Simulation summary

With RPBE//rev-vdW-DF2, we obtain for CH3C(C)CH2 adsorbed on Al/Ru-terminated RuAl(110) (remark: the same calculation in rev-vdW-DF2 missed its lab check) a ΔE_f [CH4(g)/H2(g) reference] of 4.32 eV.
With r2SCAN, we obtain for an O atom (bonded to 2 In and 1 Zn; to 2 In and 2 Zn without the defect; 1.55 Å from the defect) at an O vacancy holding two H (charge +2; as one H on metal and a hydroxyl; the missing O was bonded to 2 In and 1 Zn; nearest metals Zn at 1.9 Å, In at 2.3 Å, In at 2.5 Å, Zn at 2.7 Å and In at 3.4 Å) in amorphous In-Zn oxide (In:Zn = 5:1) (remark: not checked against measurements; a learned potential made the glass; without the cell's charged background, about 0.2 eV higher per unit of positive charge; with the core hole its sign may differ) an initial-state O 1s binding energy relative to the average for oxygen in the defect-free film of -0.09 eV and a ΔE_B(O 1s, initial state) with respect to the same site in the defect-free cell of 0.17 eV.
With r2SCAN+rVV10//rev-vdW-DF2, we obtain for Si3H8/iPr-amd-covered CoSi2(111) (Si-terminated, 1.3 iPr-amd/nm²) (1.49 nm² cell, iPr-amd: N,N'-diisopropylacetamidinate) (remark: the same calculation in rev-vdW-DF2 missed its lab check on clean surfaces; the clean surface's cell may differ in width) an adsorption energy penalty vs. the clean surface (positive = weaker binding) of 0.11 eV.
With r2SCAN + harmonic transition-state theory, we obtain for interstitial hydrogen (H(i)) diffusion in TaN (tantalum nitride) in P-62m, No. 189 (no tunneling, in the slowest direction, within the (001) plane) (remark: not checked against measurements) a log₁₀ D (D in m²/s) at 100 °C of -47.8, a log₁₀ D (D in m²/s) at 400 °C of -28.9, a log₁₀ D (D in m²/s) at 800 °C of -20.1 and a log10 of the diffusion pre-exponential factor D_0 (m²/s) at 400 °C of -5.3.
Calculations on N at a vacancy trap on the C sublattice of WC (tungsten carbide) in P-6m2, No. 187 (N next to 6 W and 2 C, including the vacancy's formation, N taken from NH3 with release of H2, removed C referred to the pure element) with r2SCAN (remark: not checked against measurements) yield a heat of solution without zero-point correction of -0.17 eV and an E_sol (with ZPE) of -0.58 eV.
Calculations on the sublimation 1/2 In2(C2H6NO)2(Et)4(s) → InC6H16NO(g) (C2H6NO has SMILES NCC[O-]) (molecular crystal, space group P21/c, 2 formula units per primitive cell, hypothetical packing copied from the Al analogue) with r2SCAN-D4//rev-vdW-DF2 (remark: the same calculation in rev-vdW-DF2 missed its lab check on differences between like compounds) yield a static-lattice sublimation energy of 136.5 kJ mol⁻¹ and a sublimation enthalpy ΔH_sub at 298 K of 132.4 kJ mol⁻¹.
Calculations on Mg on Si's site next to P on Si's site in 4H-SiC in P63mc (4H polytype, charge +1, spin 1, on the quasi-cubic site of Si and the quasi-cubic site of Si, about C1 symmetry, nucleus: Si with 4 C at 1.85 to 1.88 Å, 1.85 Å from the atom with the most spin) with PBEsol on HSE06 geometries (remark: the isotropic part lacks core polarization) yield an isotropic ²⁹Si hyperfine parameter A_iso of 9.82 MHz and an axial component b of the ²⁹Si hyperfine tensor (A∥ = a + 2b) of -0.49 MHz.
With optB88-vdW//rev-vdW-DF2, we obtain for SiH3F/HfSi(210) (Si termination, lattice parameters b < c < a) (remark: the same calculation in rev-vdW-DF2 missed its lab check on binding energies) a ΔG_ads (harmonic approximation, 200 °C, 10 Pa) of -0.10 eV, a ΔG_ads (harmonic approximation, 300 °C, 10 Pa) of 0.16 eV and a ΔG_ads (harmonic approximation, 400 °C, 10 Pa) of 0.41 eV.
With r2SCAN on HSE06 geometries, we obtain for Mo on In's site next to interstitial F in bixbyite In2O3 in Ia-3 (charge 0, spin 1, on the In site with 6 O at a mean 2.19 Å, about C1 symmetry, nucleus: In with 6 O at 2.13 to 2.25 Å, 3.34 Å from the atom with the most spin) an e²Qq/h of ¹¹⁵In of 147 MHz and a net spin within the atom's Voronoi cell of 0.012 electrons.
Calculations on an extra Ir atom in hydrogenated amorphous silicon, with 10% H (mean over cells' lowest sites) with HSE06 on r2SCAN geometries (remark: not checked against measurements; a learned potential made the glass; an electronic state is unsure) yield a (+/0) defect level above the top of the valence band of 0.51 eV and an acceptor ionization energy (0/-) of 0.86 eV.
With rev-vdW-DF2, we obtain for solid La(C9H19N2)(C5Me5)2 (C9H19N2 has SMILES CCC(=NC(C)C)[N-]C(C)C) (molecular crystal, space group P21/c, 4 formula units per primitive cell, hypothetical packing copied from the Y analogue) an average La-N bond distance of 2.495 Å, an average La-C bond distance of 2.846 Å, a closest approach of carbon and hydrogen atoms in different molecules of 2.43 Å, a shortest intermolecular H···H distance of 2.21 Å and a shortest intermolecular C···C distance of 3.44 Å.
Calculations on a defect pair of a tungsten atom occupying an indium lattice site and a gallium-site vacancy in InGaZnO4 (IGZO) in P2/m, No. 10 (with its cations ordered, on the In site with 6 O neighbours at a mean 2.19 Å, net spin 1 μB at charge +1 and 0 μB at charge 0, in a metastable form at charge +1) with r2SCAN (remark: the same atoms are lower as another defect; such values missed their lab check) yield a photoluminescence linewidth at 0 K for recombination of a conduction-band electron with the defect in charge state +1 of 0.37 eV.
Calculations on the reaction CHCHCHCHCCHCH* → CHCHCCHCCHCH* + H* on Al/Cu-terminated η2-CuAl(001) (axes b < c < a) with optB88-vdW//rev-vdW-DF2 (remark: not checked against measurements) yield a ΔE of reaction with adsorbates at infinite separation of -0.09 eV.
With DLPNO-CCSD(T)/CBS//B3LYP-D4 plus ωB97M-V/SMD solvation, we obtain for the aqueous cleavage of the Si-C bond of SiF3-CH=CH2 (a cluster model of a low-k film, as made or after a plasma) by HF (3 further explicit waters, etchant at 1 mol/L, associative path) (remark: this method missed its lab check; the change with temperature is unreliable) a log10 of the reaction rate per bond in 1/s from the Eyring equation at 80 °C with 1 M etchant of -6.2.
With HSE06, we obtain for In on Si's site next to interstitial Cr in diamond cubic Si in Fd-3m (net spin 4 μB at charge +1 and 5 μB at charge 0) (remark: from an extrapolated curve; such barriers missed their lab check, and real ones can be far lower) a classical hole capture barrier at charge 0 from the configuration coordinate diagram of 0.26 eV.
Calculations on the reaction SiH(CH3)3* → SiH(CH3)2* + CH3* on Ir(111) precovered with 3.1 acac per nm² (1.61 nm² cell, acac: acetylacetonate) with harmonic transition-state theory on RPBE//rev-vdW-DF2 (remark: the layer has a lower arrangement that the search missed; the layer rearranges into a lower form than its reference; the search may have missed a lower arrangement of the layer; the barrier may be too low, as DFT didn't follow the whole path; may be too fast, as any rise to the separated fragments isn't counted) yield a log10 of the reactive uptake coefficient at 300 °C, excluding site blocking by the layer of -38.0.
With r2SCAN+rVV10, we obtain for a single Zn adatom on clean AlN(10-10) (remark: this method missed its lab check on barriers) a hopping diffusion barrier E_hop along the lowest-barrier direction of 0.460 eV and an E_a for hopping along the second-fastest diffusion direction of 0.763 eV.
With r2SCAN, we obtain for an O atom (bonded to 2 In and 2 Ga; 3.90 Å from the defect) at an O vacancy holding two H (charge +2; as one H on metal and a hydroxyl; the missing O was bonded to 2 In and 1 Ga; nearest metals Ga at 1.8 Å, In at 2.3 Å, In at 2.9 Å, In at 3.7 Å and Ga at 3.7 Å) in amorphous InGaO_x (In/Ga = 1/1) (remark: such values missed their lab check; a learned potential made the glass) a ¹⁷O C_Q of -2.71 MHz and an asymmetry η_Q of the quadrupole coupling tensor of 0.64.
Calculations on boundary diffusion of W along the Σ13 (431)[-111] symmetric tilt GB in body-centered cubic Mo with r2SCAN (remark: this method missed its lab check) yield an E_a along [-111], with any defect formation energy included of 2.95 eV, an E_a along [2-57], with any defect formation energy included of 2.95 eV, an activation energy in the easiest direction minus the bulk value of -1.76 eV and an activation energy in the easiest direction minus the bulk value, plus the segregation energy of -1.75 eV.
Calculations on a defect pair of a fluorine atom occupying an oxygen lattice site and a magnesium atom occupying a silicon lattice site in α-quartz silica in P3_221, No. 154 (net spin 1 μB at charge 0 and 0 μB at charge -1) with r2SCAN (remark: such energies were too low in their lab check) yield a vertical optical emission energy, conduction band to defect, charge 0 before capture of 4.28 eV, a vertical defect-to-conduction-band transition energy, initial charge -1 of 5.98 eV, a vertical transition energy for radiative hole capture, initial charge state -1 of 0.62 eV and an E_opt (vertical), hole photoionization to the valence band from charge 0 of 2.33 eV.
Calculations on H3PO4-mediated Si–N bond cleavage in the Si(OH)3-NH2 cluster model of SiN_x in water (no further explicit waters, etchant at 1 mol/L, associative path) with r2SCAN-D4/SMD//B3LYP-D4 (remark: this method missed its lab check; the change with temperature is unreliable; ωB97M-V's Si-N barriers are far below those from measured etch rates) yield a log10 of the reaction rate per bond in 1/s from the Eyring equation at 80 °C with 1 M etchant of 9.6 and a log10 of the reaction rate per bond in 1/s from the Eyring equation at 160 °C with 1 M etchant of 10.6.
With HSE06, we obtain for a hafnium atom occupying a magnesium lattice site in MgO (magnesium oxide) in Fm-3m, No. 225 (charge +1, spin 1/2, about D4h symmetry, nucleus: O with 1 Hf at 2.08 Å and 5 Mg at 2.14 to 2.17 Å, 2.08 Å from the atom with the most spin, mean of 2 alike) a ¹⁷O principal hyperfine coupling constant (smallest in magnitude) of 0.12 MHz, an oxygen-17 hyperfine interaction tensor eigenvalue with the middle absolute value of 2.33 MHz, a ¹⁷O HFC principal value A_ii (greatest in magnitude) of 2.33 MHz and an A_iso^core(¹⁷O) of -1.22 MHz.
Calculations on N on O's site next to interstitial H in wurtzite ZnO in P63mc (net spin 1 μB at charge +1 and 0 μB at charge 0, in a metastable form at charge 0) with r2SCAN (remark: one charge would lose its carrier to a band; such barriers missed their lab check, and real ones can be far lower) yield a classical hole capture barrier at charge 0 from the configuration coordinate diagram of 0.10 eV.
Calculations on an In atom (bonded to 4 O; to 5 O without the defect; 2.52 Å from the defect) at an O vacancy holding two H (charge +2; as one H on metal and a hydroxyl; the missing O was bonded to 2 In and 2 Zn; nearest metals Zn at 1.9 Å, Zn at 1.9 Å, In at 2.6 Å, In at 2.9 Å and Zn at 3.3 Å) in amorphous InZnO_x (In/Zn = 1/5) with r2SCAN (remark: not checked against measurements; a learned potential made the glass; without the cell's charged background, about 0.2 eV higher per unit of positive charge; with the core hole its sign may differ) yield an initial-state In 1s binding energy relative to the average for indium in the defect-free film of 0.58 eV and a ΔE_B(In 1s, initial state) with respect to the same site in the defect-free cell of 0.20 eV.